DFT results

Task: estimate the AMSET without the carriers' screening of phonons (r²SCAN's bands fitted to HSE06's, with spin-orbit coupling) result for rhombohedral InNaS2 [R-3m].
Answer: electron mobility at 600 K (AMSET) 16 cm2/V·s, AMSET power factor at 600 K and optimal electron doping 7.4 μW/(cm K²), thermoelectric power from AMSET for 10¹⁹ electrons/cm³ at 600 K -360 μV/K, maximum figure of merit zT under electron doping at 600 K using an assumed lattice thermal conductivity 0.33, AMSET electron mobility along the second-best axis at 600 K 18 cm2/V·s and Fröhlich scattering rate for electrons in the pristine material at 600 K 254.9 per ps

Q: What does AMSET without the carriers' screening of phonons (r²SCAN's bands fitted to HSE06's, with spin-orbit coupling) give for chalcopyrite AgInS2 [I-42d]?
A: The electron mobility at 600 K (AMSET) is 113 cm2/V·s, the AMSET power factor at 600 K and optimal electron doping is 4.4 μW/(cm K²), the thermoelectric power from AMSET for 10¹⁹ electrons/cm³ at 600 K is -177 μV/K, the maximum figure of merit zT under electron doping at 600 K using an assumed lattice thermal conductivity is 0.22, the AMSET electron mobility along the second-best axis at 600 K is 108 cm2/V·s and the Fröhlich scattering rate for electrons in the pristine material at 600 K is 74.5 per ps.

Task: estimate the AMSET without the carriers' screening of phonons (r²SCAN's bands fitted to HSE06's, with spin-orbit coupling) result for tetragonal MgAg2GeSe4 [I-4].
Answer: electron mobility at 600 K (AMSET) 130 cm2/V·s, AMSET power factor at 600 K and optimal electron doping 4.6 μW/(cm K²), thermoelectric power from AMSET for 10¹⁹ electrons/cm³ at 600 K -171 μV/K, maximum figure of merit zT under electron doping at 600 K using an assumed lattice thermal conductivity 0.23, AMSET electron mobility along the second-best axis at 600 K 124 cm2/V·s and Fröhlich scattering rate for electrons in the pristine material at 600 K 70.2 per ps

Q: What does AMSET without the carriers' screening of phonons (r²SCAN's bands fitted to HSE06's, with spin-orbit coupling) give for orthorhombic Hg2MgSe3 [Imm2]?
A: The electron mobility at 600 K (AMSET) is 148 cm2/V·s, the AMSET power factor at 600 K and optimal electron doping is 2.9 μW/(cm K²), the thermoelectric power from AMSET for 10¹⁹ electrons/cm³ at 600 K is -124 μV/K, the maximum figure of merit zT under electron doping at 600 K using an assumed lattice thermal conductivity is 0.15, the AMSET electron mobility along the second-best axis at 600 K is 140 cm2/V·s and the Fröhlich scattering rate for electrons in the pristine material at 600 K is 104.0 per ps.

Q: What does AMSET without the carriers' screening of phonons (r²SCAN's bands fitted to HSE06's, with spin-orbit coupling) give for shirokshinite (Mg2NaKSi4O10F2)?
A: The electron mobility at 600 K (AMSET) is 6 cm2/V·s, the AMSET power factor at 600 K and optimal electron doping is 1.1 μW/(cm K²), the thermoelectric power from AMSET for 10¹⁹ electrons/cm³ at 600 K is -280 μV/K, the maximum figure of merit zT under electron doping at 600 K using an assumed lattice thermal conductivity is 0.06, the AMSET electron mobility along the second-best axis at 600 K is 6 cm2/V·s and the Fröhlich scattering rate for electrons in the pristine material at 600 K is 543.4 per ps.

Task: estimate the AMSET without the carriers' screening of phonons (r²SCAN's bands fitted to HSE06's, with spin-orbit coupling) result for CuZn2InSe4 [I-42m].
Answer: electron mobility at 600 K (AMSET) 246 cm2/V·s, AMSET power factor at 600 K and optimal electron doping 5.7 μW/(cm K²), thermoelectric power from AMSET for 10¹⁹ electrons/cm³ at 600 K -145 μV/K, maximum figure of merit zT under electron doping at 600 K using an assumed lattice thermal conductivity 0.28, AMSET electron mobility along the second-best axis at 600 K 248 cm2/V·s and Fröhlich scattering rate for electrons in the pristine material at 600 K 49.7 per ps

Q: What does AMSET without the carriers' screening of phonons (r²SCAN's bands fitted to HSE06's, with spin-orbit coupling) give for rhombohedral InScSe2 [R-3m]?
A: The electron mobility at 600 K (AMSET) is 9 cm2/V·s, the AMSET power factor at 600 K and optimal electron doping is 13.7 μW/(cm K²), the thermoelectric power from AMSET for 10¹⁹ electrons/cm³ at 600 K is -433 μV/K, the maximum figure of merit zT under electron doping at 600 K using an assumed lattice thermal conductivity is 0.52, the AMSET electron mobility along the second-best axis at 600 K is 9 cm2/V·s and the Fröhlich scattering rate for electrons in the pristine material at 600 K is 255.9 per ps.

Task: estimate the AMSET without the carriers' screening of phonons (r²SCAN's bands fitted to HSE06's, with spin-orbit coupling) result for AgGa2AsSe2 [I-4m2].
Answer: electron mobility at 600 K (AMSET) 398 cm2/V·s, AMSET power factor at 600 K and optimal electron doping 7.2 μW/(cm K²), thermoelectric power from AMSET for 10¹⁹ electrons/cm³ at 600 K -134 μV/K, maximum figure of merit zT under electron doping at 600 K using an assumed lattice thermal conductivity 0.34, AMSET electron mobility along the second-best axis at 600 K 446 cm2/V·s and Fröhlich scattering rate for electrons in the pristine material at 600 K 34.8 per ps

Q: What does AMSET without the carriers' screening of phonons (r²SCAN's bands fitted to HSE06's, with spin-orbit coupling) give for monoclinic BaP2 [P21/c]?
A: The electron mobility at 600 K (AMSET) is 16 cm2/V·s, the AMSET power factor at 600 K and optimal electron doping is 4.7 μW/(cm K²), the thermoelectric power from AMSET for 10¹⁹ electrons/cm³ at 600 K is -319 μV/K, the maximum figure of merit zT under electron doping at 600 K using an assumed lattice thermal conductivity is 0.24, the AMSET electron mobility along the second-best axis at 600 K is 15 cm2/V·s and the Fröhlich scattering rate for electrons in the pristine material at 600 K is 192.8 per ps.

Q: What does AMSET without the carriers' screening of phonons (r²SCAN's bands fitted to HSE06's, with spin-orbit coupling) give for CdZn4Te5 [P3m1]?
A: The electron mobility at 600 K (AMSET) is 202 cm2/V·s, the AMSET power factor at 600 K and optimal electron doping is 4.6 μW/(cm K²), the thermoelectric power from AMSET for 10¹⁹ electrons/cm³ at 600 K is -150 μV/K, the maximum figure of merit zT under electron doping at 600 K using an assumed lattice thermal conductivity is 0.21, the AMSET electron mobility along the second-best axis at 600 K is 214 cm2/V·s and the Fröhlich scattering rate for electrons in the pristine material at 600 K is 52.3 per ps.

Q: What does AMSET without the carriers' screening of phonons (r²SCAN's bands fitted to HSE06's, with spin-orbit coupling) give for orthorhombic SiTeS [Pbcm] (temperature: 600, bands: hse06, carriers: electrons, doping: 19)?
A: The electron mobility at 600 K (AMSET) is 31 cm2/V·s, the AMSET electron mobility along the second-best axis at 600 K is 29 cm2/V·s, the polar optical phonon (POP) fraction of intrinsic electron scattering at 600 K is 87 %, the Fröhlich scattering rate for electrons in the pristine material at 600 K is 72.8 per ps, the electron drift mobility μ computed using AMSET at a carrier density of 10¹⁹ cm⁻³ and 600 K is 19 cm2/V·s and the σ (AMSET, ne = 10¹⁹ cm⁻³, T = 600 K) is 30 S/cm.

Q: What does AMSET, without screening, in r²SCAN with spin-orbit coupling give for cubic Al8SbAs7 [F-43m] (temperature: 600, carriers: electrons, doping: 19)?
A: The electron mobility at 600 K (AMSET) is 155 cm2/V·s, the thermoelectric power from AMSET for 10¹⁹ electrons/cm³ at 600 K is -240 μV/K and the AMSET power factor at 600 K and optimal electron doping is 12.2 μW/(cm K²).

Task: estimate the AMSET, without screening, in r²SCAN with spin-orbit coupling result for orthorhombic ZnK2Te2 [Ibam] (temperature: 600, carriers: electrons, doping: 19).
Answer: electron mobility at 600 K (AMSET) 4 cm2/V·s, thermoelectric power from AMSET for 10¹⁹ electrons/cm³ at 600 K -402 μV/K and AMSET power factor at 600 K and optimal electron doping 2.4 μW/(cm K²)

Q: What does AMSET without the carriers' screening of phonons (r²SCAN's bands fitted to HSE06's, with spin-orbit coupling) give for LiSiS2 [P2/m]?
A: The electron mobility at 600 K (AMSET) is 14 cm2/V·s, the AMSET power factor at 600 K and optimal electron doping is 6.4 μW/(cm K²), the thermoelectric power from AMSET for 10¹⁹ electrons/cm³ at 600 K is -376 μV/K, the maximum figure of merit zT under electron doping at 600 K using an assumed lattice thermal conductivity is 0.30, the AMSET electron mobility along the second-best axis at 600 K is 4 cm2/V·s and the Fröhlich scattering rate for electrons in the pristine material at 600 K is 258.4 per ps.

Q: What does AMSET without the carriers' screening of phonons (r²SCAN's bands fitted to HSE06's, with spin-orbit coupling) give for Sr3Ga2P4 [C2/c] (temperature: 600, bands: hse06, carriers: electrons, doping: 19)?
A: The electron mobility at 600 K (AMSET) is 11 cm2/V·s, the AMSET electron mobility along the second-best axis at 600 K is 8 cm2/V·s, the polar optical phonon (POP) fraction of intrinsic electron scattering at 600 K is 98 %, the Fröhlich scattering rate for electrons in the pristine material at 600 K is 201.1 per ps, the electron drift mobility μ computed using AMSET at a carrier density of 10¹⁹ cm⁻³ and 600 K is 10 cm2/V·s and the σ (AMSET, ne = 10¹⁹ cm⁻³, T = 600 K) is 16 S/cm.

Q: What does AMSET without the carriers' screening of phonons (r²SCAN's bands fitted to HSE06's, with spin-orbit coupling) give for ZnIn2GeN4 [Pmn21] (temperature: 600, bands: hse06, carriers: electrons, doping: 19)?
A: The electron mobility at 600 K (AMSET) is 219 cm2/V·s, the AMSET electron mobility along the second-best axis at 600 K is 217 cm2/V·s, the polar optical phonon (POP) fraction of intrinsic electron scattering at 600 K is 93 %, the Fröhlich scattering rate for electrons in the pristine material at 600 K is 45.8 per ps, the electron drift mobility μ computed using AMSET at a carrier density of 10¹⁹ cm⁻³ and 600 K is 126 cm2/V·s and the σ (AMSET, ne = 10¹⁹ cm⁻³, T = 600 K) is 202 S/cm.

Q: What does AMSET without the carriers' screening of phonons (r²SCAN's bands fitted to HSE06's, with spin-orbit coupling) give for orthorhombic ZrGeTe4 [Cmc21] (temperature: 600, bands: hse06, carriers: electrons, doping: 19)?
A: The electron mobility at 600 K (AMSET) is 78 cm2/V·s, the AMSET electron mobility along the second-best axis at 600 K is 67 cm2/V·s, the polar optical phonon (POP) fraction of intrinsic electron scattering at 600 K is 91 %, the Fröhlich scattering rate for electrons in the pristine material at 600 K is 45.0 per ps, the electron drift mobility μ computed using AMSET at a carrier density of 10¹⁹ cm⁻³ and 600 K is 61 cm2/V·s and the σ (AMSET, ne = 10¹⁹ cm⁻³, T = 600 K) is 98 S/cm.

Q: What does AMSET without the carriers' screening of phonons (r²SCAN's bands fitted to HSE06's, with spin-orbit coupling) give for monoclinic Ca2P2Se6 [P21/c]?
A: The electron mobility at 600 K (AMSET) is 2 cm2/V·s, the AMSET power factor at 600 K and optimal electron doping is 4.5 μW/(cm K²), the thermoelectric power from AMSET for 10¹⁹ electrons/cm³ at 600 K is -511 μV/K, the maximum figure of merit zT under electron doping at 600 K using an assumed lattice thermal conductivity is 0.24, the AMSET electron mobility along the second-best axis at 600 K is 1 cm2/V·s and the Fröhlich scattering rate for electrons in the pristine material at 600 K is 452.7 per ps.

Q: What does AMSET without the carriers' screening of phonons (r²SCAN's bands fitted to HSE06's, with spin-orbit coupling) give for monoclinic SbAs3Se6 [P21/m]?
A: The electron mobility at 600 K (AMSET) is 31 cm2/V·s, the AMSET power factor at 600 K and optimal electron doping is 6.1 μW/(cm K²), the thermoelectric power from AMSET for 10¹⁹ electrons/cm³ at 600 K is -300 μV/K, the maximum figure of merit zT under electron doping at 600 K using an assumed lattice thermal conductivity is 0.32, the AMSET electron mobility along the second-best axis at 600 K is 18 cm2/V·s and the Fröhlich scattering rate for electrons in the pristine material at 600 K is 164.1 per ps.

Q: What does AMSET without the carriers' screening of phonons (r²SCAN's bands fitted to HSE06's, with spin-orbit coupling) give for ZnIn3AsSe4 [P1]?
A: The electron mobility at 600 K (AMSET) is 166 cm2/V·s, the AMSET power factor at 600 K and optimal electron doping is 4.8 μW/(cm K²), the thermoelectric power from AMSET for 10¹⁹ electrons/cm³ at 600 K is -154 μV/K, the maximum figure of merit zT under electron doping at 600 K using an assumed lattice thermal conductivity is 0.24, the AMSET electron mobility along the second-best axis at 600 K is 163 cm2/V·s and the Fröhlich scattering rate for electrons in the pristine material at 600 K is 68.9 per ps.

Task: estimate the AMSET without the carriers' screening of phonons (r²SCAN's bands fitted to HSE06's, with spin-orbit coupling) result for Ag2MgSiSe4 [Pc] (temperature: 600, bands: hse06, carriers: electrons, doping: 19).
Answer: electron mobility at 600 K (AMSET) 94 cm2/V·s, AMSET electron mobility along the second-best axis at 600 K 91 cm2/V·s, polar optical phonon (POP) fraction of intrinsic electron scattering at 600 K 95 %, Fröhlich scattering rate for electrons in the pristine material at 600 K 90.1 per ps, electron drift mobility μ computed using AMSET at a carrier density of 10¹⁹ cm⁻³ and 600 K 73 cm2/V·s and σ (AMSET, ne = 10¹⁹ cm⁻³, T = 600 K) 117 S/cm

Q: What does AMSET without the carriers' screening of phonons (r²SCAN's bands fitted to HSE06's, with spin-orbit coupling) give for orthorhombic Hg2MgS3 [Imm2]?
A: The electron mobility at 600 K (AMSET) is 61 cm2/V·s, the AMSET power factor at 600 K and optimal electron doping is 2.7 μW/(cm K²), the thermoelectric power from AMSET for 10¹⁹ electrons/cm³ at 600 K is -173 μV/K, the maximum figure of merit zT under electron doping at 600 K using an assumed lattice thermal conductivity is 0.14, the AMSET electron mobility along the second-best axis at 600 K is 58 cm2/V·s and the Fröhlich scattering rate for electrons in the pristine material at 600 K is 154.4 per ps.

Task: estimate the AMSET without the carriers' screening of phonons (r²SCAN's bands fitted to HSE06's, with spin-orbit coupling) result for orthorhombic barium digermanide.
Answer: electron mobility at 600 K (AMSET) 16 cm2/V·s, AMSET power factor at 600 K and optimal electron doping 17.4 μW/(cm K²), thermoelectric power from AMSET for 10¹⁹ electrons/cm³ at 600 K -422 μV/K, maximum figure of merit zT under electron doping at 600 K using an assumed lattice thermal conductivity 0.56, AMSET electron mobility along the second-best axis at 600 K 18 cm2/V·s and Fröhlich scattering rate for electrons in the pristine material at 600 K 131.7 per ps

Task: estimate the AMSET without the carriers' screening of phonons (r²SCAN's bands fitted to HSE06's, with spin-orbit coupling) result for gudmundite (FeSbS).
Answer: electron mobility at 600 K (AMSET) 7 cm2/V·s, AMSET power factor at 600 K and optimal electron doping 51.0 μW/(cm K²), thermoelectric power from AMSET for 10¹⁹ electrons/cm³ at 600 K -628 μV/K, maximum figure of merit zT under electron doping at 600 K using an assumed lattice thermal conductivity 1.65, AMSET electron mobility along the second-best axis at 600 K 8 cm2/V·s and Fröhlich scattering rate for electrons in the pristine material at 600 K 73.2 per ps

Q: What does AMSET without the carriers' screening of phonons (r²SCAN's bands fitted to HSE06's, with spin-orbit coupling) give for rhombohedral GaZnAsS [R3m]?
A: The electron mobility at 600 K (AMSET) is 227 cm2/V·s, the AMSET power factor at 600 K and optimal electron doping is 6.0 μW/(cm K²), the thermoelectric power from AMSET for 10¹⁹ electrons/cm³ at 600 K is -158 μV/K, the maximum figure of merit zT under electron doping at 600 K using an assumed lattice thermal conductivity is 0.29, the AMSET electron mobility along the second-best axis at 600 K is 226 cm2/V·s and the Fröhlich scattering rate for electrons in the pristine material at 600 K is 45.6 per ps.

Task: estimate the AMSET without the carriers' screening of phonons (r²SCAN's bands fitted to HSE06's, with spin-orbit coupling) result for α-nitrate of potash [Pnma].
Answer: electron mobility at 600 K (AMSET) 0.0 cm2/V·s, AMSET power factor at 600 K and optimal electron doping 0.6 μW/(cm K²), thermoelectric power from AMSET for 10¹⁹ electrons/cm³ at 600 K -455 μV/K, maximum figure of merit zT under electron doping at 600 K using an assumed lattice thermal conductivity 0.03, AMSET electron mobility along the second-best axis at 600 K 0.0 cm2/V·s and Fröhlich scattering rate for electrons in the pristine material at 600 K 1560.2 per ps

Task: estimate the AMSET without the carriers' screening of phonons (r²SCAN's bands fitted to HSE06's, with spin-orbit coupling) result for rhombohedral SnCa3Se4 [R-3m] (temperature: 600, bands: hse06, carriers: electrons, doping: 19).
Answer: electron mobility at 600 K (AMSET) 14 cm2/V·s, AMSET electron mobility along the second-best axis at 600 K 20 cm2/V·s, polar optical phonon (POP) fraction of intrinsic electron scattering at 600 K 98 %, Fröhlich scattering rate for electrons in the pristine material at 600 K 326.3 per ps, electron drift mobility μ computed using AMSET at a carrier density of 10¹⁹ cm⁻³ and 600 K 13 cm2/V·s and σ (AMSET, ne = 10¹⁹ cm⁻³, T = 600 K) 21 S/cm

Task: estimate the AMSET without the carriers' screening of phonons (r²SCAN's bands fitted to HSE06's, with spin-orbit coupling) result for monoclinic GaBeCuSe3 [Cm].
Answer: electron mobility at 600 K (AMSET) 157 cm2/V·s, AMSET power factor at 600 K and optimal electron doping 11.8 μW/(cm K²), thermoelectric power from AMSET for 10¹⁹ electrons/cm³ at 600 K -229 μV/K, maximum figure of merit zT under electron doping at 600 K using an assumed lattice thermal conductivity 0.43, AMSET electron mobility along the second-best axis at 600 K 157 cm2/V·s and Fröhlich scattering rate for electrons in the pristine material at 600 K 45.4 per ps

Task: estimate the AMSET without the carriers' screening of phonons (r²SCAN's bands fitted to HSE06's, with spin-orbit coupling) result for trigonal Cu2BaGeS4 [P3121].
Answer: electron mobility at 600 K (AMSET) 30 cm2/V·s, AMSET power factor at 600 K and optimal electron doping 8.4 μW/(cm K²), thermoelectric power from AMSET for 10¹⁹ electrons/cm³ at 600 K -336 μV/K, maximum figure of merit zT under electron doping at 600 K using an assumed lattice thermal conductivity 0.40, AMSET electron mobility along the second-best axis at 600 K 30 cm2/V·s and Fröhlich scattering rate for electrons in the pristine material at 600 K 111.8 per ps

Task: estimate the AMSET without the carriers' screening of phonons (r²SCAN's bands fitted to HSE06's, with spin-orbit coupling) result for monoclinic Sc4SeS5 [C2/m].
Answer: electron mobility at 600 K (AMSET) 17 cm2/V·s, AMSET power factor at 600 K and optimal electron doping 5.3 μW/(cm K²), thermoelectric power from AMSET for 10¹⁹ electrons/cm³ at 600 K -336 μV/K, maximum figure of merit zT under electron doping at 600 K using an assumed lattice thermal conductivity 0.27, AMSET electron mobility along the second-best axis at 600 K 25 cm2/V·s and Fröhlich scattering rate for electrons in the pristine material at 600 K 207.9 per ps

Task: estimate the AMSET without the carriers' screening of phonons (r²SCAN's bands fitted to HSE06's, with spin-orbit coupling) result for monoclinic BiSb3Se6 [P21/m].
Answer: electron mobility at 600 K (AMSET) 21 cm2/V·s, AMSET power factor at 600 K and optimal electron doping 4.0 μW/(cm K²), thermoelectric power from AMSET for 10¹⁹ electrons/cm³ at 600 K -296 μV/K, maximum figure of merit zT under electron doping at 600 K using an assumed lattice thermal conductivity 0.21, AMSET electron mobility along the second-best axis at 600 K 16 cm2/V·s and Fröhlich scattering rate for electrons in the pristine material at 600 K 184.8 per ps

Q: What does AMSET without the carriers' screening of phonons (r²SCAN's bands fitted to HSE06's, with spin-orbit coupling) give for tetragonal In5CuSe4S4 [P-42m]?
A: The electron mobility at 600 K (AMSET) is 84 cm2/V·s, the AMSET power factor at 600 K and optimal electron doping is 4.0 μW/(cm K²), the thermoelectric power from AMSET for 10¹⁹ electrons/cm³ at 600 K is -186 μV/K, the maximum figure of merit zT under electron doping at 600 K using an assumed lattice thermal conductivity is 0.20, the AMSET electron mobility along the second-best axis at 600 K is 86 cm2/V·s and the Fröhlich scattering rate for electrons in the pristine material at 600 K is 99.0 per ps.